First-principles data

Crystal, Case, Method, Remark, Result
"rearranged form of bare monoclinic HfO2(001), then modified (O replaced by S: 11.4 per nm²)", "recoil ejection of HfS from the surface, kick along the outward normal to the group HfS as a whole with ligands that it shared with its neighbours, which has 2 Hf-O, 4 Hf-S and 2 S-Hf bonds to the surface and whose Hf lies 1.36 Å below the highest atom, 1.06 nm² cell at 0 K", HSE06 on r2SCAN geometries, not checked against measurements, energy cost of removing a neutral HfS group with both fragment and surface held rigid 15.75 eV
(110)-oriented aluminum with 4.4 × 10¹⁴ chlorine atoms/cm² added to its bare surface, "recoil ejection of Cl from the surface, kick along the outward normal to the Cl atom, which has 1 Cl-Al bond to the surface and is outermost, 0.90 nm² cell at 0 K", r2SCAN, this method missed its lab check on differences between elements' cohesive energies, energy required to fully detach neutral Cl without re-optimisation of any atomic positions 3.77 eV
"TiN (100) (bare starting surface, added hydrogen coverage 11.2 nm⁻²)", "recoil ejection of TiH from the surface, kick along the outward normal to the group TiH as a whole, which has 4 Ti-N and 1 Ti-H bonds to the surface and whose Ti lies 2.67 Å below the highest atom, 0.71 nm² cell at 0 K", RPBE on r2SCAN geometries, not checked against measurements, energy cost of removing a neutral TiH group with both fragment and surface held rigid 7.28 eV
"initially bare Ge(100), with buckled dimers (p(2×2)), then modified (added HCl: 1.6 per nm²)", "recoil ejection of Cl from the surface, kick along the outward normal to the Cl atom, which has 1 Cl-Ge bond to the surface and is outermost, 1.28 nm² cell at 0 K", PBEsol on r2SCAN geometries, the same calculation in r2SCAN missed its lab check on differences between elements' cohesive energies, energy required to fully detach neutral Cl without re-optimisation of any atomic positions 3.89 eV
single-layer MoS₂ in which S has been replaced by O at a density of 2.9 per square nanometre, "recoil ejection of MoO2 from the surface, kick along the outward normal to the group MoO2 as a whole with ligands that it shared with its neighbours, which has 4 Mo-S and 4 O-Mo bonds to the surface and whose Mo lies 1.66 Å below the highest atom, 1.40 nm² cell at 0 K", HSE06 on r2SCAN geometries, not checked against measurements, energy cost of removing a neutral MoO₂ group with both fragment and surface held rigid 16.86 eV
(111) face of silicon with F at a coverage of 2.6 nm⁻² substituting for Cl in an original termination of one Cl per outermost atom, "recoil ejection of F from the surface, kick along the outward normal to the F atom, which has 1 F-Si bond to the surface and lies 0.45 Å below the highest atom, 1.15 nm² cell at 0 K", RPBE on r2SCAN geometries, the same calculation in r2SCAN missed its lab check on differences between elements' cohesive energies, energy required to fully detach neutral F without re-optimisation of any atomic positions 5.50 eV
"NH₂,H-passivated GaN(10-10) (1 NH₂ per outermost Ga, 1 H per outermost N)", "recoil ejection of NH2 from the surface, kick along the outward normal to the group NH2 as a whole, which has 1 N-Ga bond to the surface and whose N lies 0.73 Å below the highest atom, 0.99 nm² cell at 0 K", PBEsol on r2SCAN geometries, not checked against measurements, energy cost of removing a neutral NH₂ group with both fragment and surface held rigid 4.24 eV
(111)-oriented copper with 6.1 × 10¹⁴ bromine atoms/cm² added to its bare surface, "recoil ejection of CuBr from the surface, kick along the outward normal to the group CuBr as a whole with ligands that it shared with its neighbours, which has 9 Cu-Cu and 2 Br-Cu bonds to the surface and whose Cu lies 2.03 Å below the highest atom, 0.66 nm² cell at 0 K", RPBE on r2SCAN geometries, the same calculation in r2SCAN missed its lab check on differences between elements' cohesive energies, energy cost of removing a neutral CuBr group with both fragment and surface held rigid 3.04 eV
"β-Si₃N₄(10-10), initially bare, with 2 N replaced by 3 O at 3.0 per nm²", "recoil ejection of Si from the surface, kick along the outward normal to the Si atom, which has 2 Si-N and 2 Si-O bonds to the surface and lies 0.88 Å below the highest atom, 1.32 nm² cell at 0 K", RPBE on r2SCAN geometries, not checked against measurements, energy required to fully detach neutral Si without re-optimisation of any atomic positions 15.84 eV
(110)-oriented molybdenum with 7.2 × 10¹⁴ sulfur atoms/cm² added to its bare surface, "recoil ejection of MoS from the surface, kick along the outward normal to the group MoS as a whole with ligands that it shared with its neighbours, which has 10 Mo-Mo, 1 Mo-S and 3 S-Mo bonds to the surface and whose Mo lies 1.72 Å below the highest atom, 0.84 nm² cell at 0 K", PBEsol on r2SCAN geometries, the same calculation in r2SCAN missed its lab check on differences between elements' cohesive energies, energy cost of removing a neutral MoS group with both fragment and surface held rigid 11.78 eV
pristine Si₀.₅Ge₀.₅(100) in the p(2×2) asymmetric-dimer configuration, "recoil ejection of Si from the surface, kick along the outward normal to the Si atom, which has 3 Si-Ge and 1 Si-Si bonds to the surface and lies 1.55 Å below the highest atom, 1.22 nm² cell at 0 K", r2SCAN, not checked against measurements, energy required to fully detach neutral Si without re-optimisation of any atomic positions 7.43 eV
"initially bare amorphous InGaZnO4, then modified (added HF: 7.7 per nm²)", "recoil ejection of H2O from the surface, kick along the outward normal to the group H2O as a whole, which has 1 O-Zn bond to the surface and whose O lies 0.65 Å below the highest atom, 1.16 nm² cell at 0 K", r2SCAN, not checked against measurements; a learned potential made the glass, energy cost of removing a neutral H₂O group with both fragment and surface held rigid 1.69 eV